{"compound": "SnSTe", "space_group": "P3m1", "system": "sheet, 4 layers", "method": "r2SCAN+rVV10", "work function [eV]": 5.06}
{"compound": "TiMo₃N₂ (titanium molybdenum nitride)", "space_group": "Imm2", "system": "(010) slab, 6.3 Å film", "method": "r2SCAN", "work function [eV]": 3.80}
{"compound": "NbP (niobium monophosphide)", "space_group": "P-6m2", "system": "(11-20) slab, 8.3 Å film", "method": "PBE", "work function [eV]": 4.04}
{"compound": "Ti3NbN4", "space_group": "P4/mmm", "system": "(110) surface, 10.8 Å film", "method": "PBE", "work function [eV]": 2.99}
{"compound": "Co-Au-Ag-Ga compound CoAuAgGa", "space_group": "P4mm", "system": "(110) slab, 4.1 Å film", "method": "vdW-DF-C09", "work function [eV]": 4.62}
{"compound": "GeSSe", "space_group": "P2/m", "system": "sheet, 4 layers", "method": "PBEsol", "work function [eV]": 5.71}
{"compound": "BiSbSeTe₂", "system": "Sn incorporated on the Sb sublattice (Sn_Sb) in a sheet, 1 in 4", "method": "PBEsol", "remark": "doubtful", "work function [eV]": 4.87}
{"compound": "FeB₂ (iron diboride)", "space_group": "Pnma", "system": "(100) slab, 11.9 Å film", "method": "WC", "work function [eV]": 5.26}
{"compound": "Zr₂NiP (zirconium nickel phosphide)", "space_group": "P2₁/m", "system": "(010) slab, 5.5 Å film", "method": "LDA", "work function [eV]": 3.82}
{"compound": "orthorhombic NiTiSi", "space_group": "Pnma", "system": "(100) slab, 9.1 Å film", "method": "PBE", "work function [eV]": 4.77}
{"compound": "Fe₃Si (triiron silicide)", "space_group": "Fm-3m", "system": "(110) slab, 7.8 Å film", "method": "WC", "work function [eV]": 4.65}
{"compound": "HgSiCSe", "space_group": "R3m", "system": "sheet, 4 layers", "method": "PBE+D3(BJ)", "work function [eV]": 3.99}